Simulation summary

Ti6Mo2Cu3Ni [I4mm, tetragonal] was studied in AM05, where its density of states within about 0.4 eV of the Fermi level equals 1.132 states/eV per atom.